First-principles data

Mo in Im-3m, jump of one matrix molybdenum atom into an adjacent vacant molybdenum site, d = 2.73 Å, Δ(x, y, z) = (0.5, 0.5, 0.5) in fractional coordinates by RPBE (remark: not checked against measurements) -> migration energy E_m 1.24 eV
Si3 W5 in I4/mcm, jump of one matrix silicon atom into an adjacent vacant silicon site, diffusion step between symmetry-related 8h Si positions 3.33 Å apart, shift of -0.16, -0.16, -0.5 in fractions of a, b, c by DFT-PBEsol (remark: not checked against measurements) -> migration energy E_m 2.74 eV
CaSi2 in R-3m, jump of one host Si atom into a neighboring Si vacancy, 3.87 Å jump with fractional vector 0, 1, 0, from the 6c Si site whose nearest neighbor is Si at 2.38 Å to an equivalent one by DFT-PBEsol (remark: not checked against measurements; may depend on the cell's size) -> migration energy E_m 2.29 eV
Rh in Fm-3m, Cu solute–vacancy exchange jump into a neighboring Rh site, d = 2.69 Å, Δ(x, y, z) = (0, 0.5, 0.5) in fractional coordinates by DFT (r2SCAN) (remark: not checked against measurements) -> migration energy E_m 0.85 eV
Ag in Fm-3m, Co solute–vacancy exchange jump into a neighboring Ag site, d = 2.9 Å, Δ(x, y, z) = (0, 0.5, 0.5) in fractional coordinates by RPBE (remark: not checked against measurements) -> migration energy E_m 0.56 eV
Cu in Fm-3m, Al solute–vacancy exchange jump into a neighboring Cu site, d = 2.53 Å, Δ(x, y, z) = (0, 0.5, 0.5) in fractional coordinates by DFT-PBEsol (remark: not checked against measurements) -> migration energy E_m 0.59 eV
Hf1 Si2 in Cmcm, jump of one matrix silicon atom into an adjacent vacant silicon site, migration path of length 3.4 Å and fractional vector [0, -0.2, -0.5], initial site Si 4c with closest neighbor Si at 2.58 Å, final site Si 4c with closest neighbor Si at 2.39 Å by DFT-PBEsol (remark: not checked against measurements) -> migration energy E_m 1.83 eV, reverse barrier height E_b(reverse) 1.23 eV
W in Im-3m, jump of one solute Mg atom into a neighboring W vacancy, 2.74 Å jump with fractional vector 0.5, 0.5, 0.5 by DFT (r2SCAN) (remark: not checked against measurements) -> migration energy E_m 0.68 eV
Au in Fm-3m, Nb solute–vacancy exchange jump into a neighboring Au site, d = 2.92 Å, Δ(x, y, z) = (0, 0.5, 0.5) in fractional coordinates by DFT-PBEsol (remark: not checked against measurements; sensitive to the k-points; not relaxed in its magnetic state; may depend on the cell's size) -> migration energy E_m 1.36 eV
Al1 Zr1 in Cmcm, jump of one matrix aluminum atom into an adjacent vacant aluminum site, d = 4.28 Å, Δ(x, y, z) = (1, -0.14, 0.5) in fractional coordinates by DFT (r2SCAN) (remark: not checked against measurements; not relaxed in its magnetic state; may depend on the cell's size; another atom leaves its site on the way) -> migration energy E_m 4.89 eV
ZrSi2 in Cmcm, jump of one host Si atom into a neighboring Si vacancy, 2.39 Å jump with fractional vector 0, -0.1, -0.5, from the 4c Si site whose nearest neighbor is Si at 2.39 Å to an equivalent one by RPBE (remark: not checked against measurements) -> migration energy E_m 0.32 eV
Ru2Si in Pnma, jump of one host Ru atom into a neighboring Ru vacancy, 2.76 Å jump with fractional vector -0.18, -0.5, -0.22, from the 4c Ru site whose nearest neighbor is Si at 2.45 Å to the 4c Ru site whose nearest neighbor is Si at 2.44 Å by DFT (r2SCAN) (remark: not checked against measurements) -> migration energy E_m 1.74 eV, reverse barrier height E_b(reverse) 1.55 eV
PtAl in P213, jump of one host Pt atom into a neighboring Pt vacancy, 3.02 Å jump with fractional vector 0.19, -0.31, 0.5 by DFT (r2SCAN) (remark: not checked against measurements) -> migration energy E_m 2.38 eV
Ir in Fm-3m, In solute–vacancy exchange jump into a neighboring Ir site, d = 2.72 Å, Δ(x, y, z) = (0, 0.5, 0.5) in fractional coordinates by DFT-PBEsol (remark: not checked against measurements) -> migration energy E_m 0.75 eV
Si1 Ta2 in I4/mcm, jump of one matrix tantalum atom into an adjacent vacant tantalum site, d = 2.94 Å, Δ(x, y, z) = (-0.17, 0.17, 0.5) in fractional coordinates by DFT-PBEsol (remark: not checked against measurements) -> migration energy E_m 2.97 eV
Al1 Rh1 in Pm-3m, jump of one matrix aluminum atom into an adjacent vacant aluminum site, d = 2.98 Å, Δ(x, y, z) = (1, 0, 0) in fractional coordinates by DFT (r2SCAN) (remark: not checked against measurements) -> migration energy E_m 2.18 eV
Ta in Im-3m, Sn solute–vacancy exchange jump into a neighboring Ta site, d = 2.86 Å, Δ(x, y, z) = (0.5, 0.5, 0.5) in fractional coordinates by DFT (r2SCAN) (remark: not checked against measurements) -> migration energy E_m 0.79 eV
Al5 W1 in P6322, jump of one matrix aluminum atom into an adjacent vacant aluminum site, jump between Al Wyckoff positions from 2b to 6g, length 2.75 Å, fractional displacement (0.34, 0.34, 0.25) by RPBE (remark: not checked against measurements) -> migration energy E_m 0.69 eV, reverse barrier height E_b(reverse) 0.49 eV
Si1 Ti1 in Pnma, jump of one matrix titanium atom into an adjacent vacant titanium site, d = 3.23 Å, Δ(x, y, z) = (0.15, 0.5, 0.5) in fractional coordinates by DFT-PBEsol (remark: not checked against measurements) -> migration energy E_m 3.54 eV
Ni5Al3 in Cmmm, jump of one host Al atom into a neighboring Al vacancy, 2.78 Å jump with fractional vector 0, -0.28, 0.5, from the 2b Al site to the 4j Al site, with the a axis shorter than b by RPBE (remark: not checked against measurements) -> migration energy E_m 0.98 eV, reverse barrier height E_b(reverse) 1.37 eV
Ru2Al3 in I4/mmm, jump of one host Al atom into a neighboring Al vacancy, 2.7 Å jump with fractional vector -0.5, -0.5, -0.11, from the 4e Al site to an equivalent one by DFT-PBEsol (remark: not checked against measurements) -> migration energy E_m 0.82 eV
Si1 Y1 in Cmcm, jump of one matrix silicon atom into an adjacent vacant silicon site, d = 3.84 Å, Δ(x, y, z) = (0, 0, -1) in fractional coordinates by DFT (r2SCAN) (remark: not checked against measurements; not relaxed in its magnetic state) -> migration energy E_m 3.21 eV
Mo5 Si3 in I4/mcm, jump of one matrix molybdenum atom into an adjacent vacant molybdenum site, start site Mo 16k, end site Mo 4b, hop length 3.02 Å, fractional (Δx, Δy, Δz) = (0.28, 0.08, 0.25) by DFT-PBEsol (remark: not checked against measurements) -> migration energy E_m 3.75 eV, reverse barrier height E_b(reverse) 3.02 eV
Al2 La1 in Fd-3m, jump of one matrix lanthanum atom into an adjacent vacant lanthanum site, d = 3.52 Å, Δ(x, y, z) = (0.25, 0.25, 0.25) in fractional coordinates by DFT-PBEsol (remark: not checked against measurements) -> migration energy E_m 0.70 eV
Al3 Zr1 in I4/mmm, jump of one matrix zirconium atom into an adjacent vacant zirconium site, D0_23 (tI16) polymorph, migration path of 4.09 Å, initial-to-final site vector (0, 0, -0.24) in crystal coordinates by DFT-PBEsol (remark: not checked against measurements; may depend on the cell's size; the crystal distorts easily, so it may depend on the cell; another atom leaves its site on the way) -> migration energy E_m 6.07 eV
ZrSi in Cmcm, jump of one host Si atom into a neighboring Si vacancy, 3.76 Å jump with fractional vector 0, 0, -1 by DFT-PBEsol (remark: not checked against measurements) -> migration energy E_m 4.77 eV
Ru in P63/mmc, Sn solute–vacancy exchange jump into a neighboring Ru site, d = 2.64 Å, Δ(x, y, z) = (0.33, 0.67, 0.5) in fractional coordinates by DFT-PBEsol (remark: not checked against measurements) -> migration energy E_m 0.88 eV
Al in Fm-3m, jump of one solute Si atom into a neighboring Al vacancy, 2.83 Å jump with fractional vector 0, 0.5, 0.5 by RPBE (remark: not checked against measurements) -> migration energy E_m 0.50 eV
Al3Y in P63/mmc, jump of one host Al atom into a neighboring Al vacancy, 2.74 Å jump with fractional vector -0.43, -0.43, 0 by DFT-PBEsol (remark: not checked against measurements) -> migration energy E_m 0.52 eV
Al3 Ni2 in P-3m1, jump of one matrix nickel atom into an adjacent vacant nickel site, d = 2.72 Å, Δ(x, y, z) = (0.33, 0.67, -0.29) in fractional coordinates by DFT-PBEsol (remark: not checked against measurements) -> migration energy E_m 2.65 eV
Rh2Si in Pnma, jump of one host Rh atom into a neighboring Rh vacancy, 2.8 Å jump with fractional vector -0.37, 0, 0.27, from the 4c Rh site whose nearest neighbor is Si at 2.47 Å to the 4c Rh site whose nearest neighbor is Si at 2.39 Å by DFT (r2SCAN) (remark: not checked against measurements) -> migration energy E_m 1.33 eV, reverse barrier height E_b(reverse) 1.37 eV
Ni2Si in Pnma, jump of one host Si atom into a neighboring Si vacancy, 3.2 Å jump with fractional vector 0.42, -0.5, -0.23 by RPBE (remark: not checked against measurements) -> migration energy E_m 2.45 eV